Simulation summary

- PtCo₂ (space group Fd-3m), spins up-up-down-down: vdW-DF2 electronic density of states near the Fermi level (within about 0.2 eV) 2.414 states/eV per atom, highest spin moment of any atom 1.403 μ_B, energy relative to the state initialized with parallel spins 235.2 meV per Co atom